Calculated properties

Formula & Case & Functional & Remark & (+2/0) charge transition level above the VBM of monolayer WS$_2$ [eV] \\
\hline
a W vacancy near the interface of amorphous HfO2 on monolayer WS2 & 3.1 Å into the monolayer WS2 from interface 2, at a site bonded to 6 S & HISS & one site in one model; a metastable level in HSE06; not converged with the cell's size; the same calculation in HSE06 missed its lab check & 0.70 \\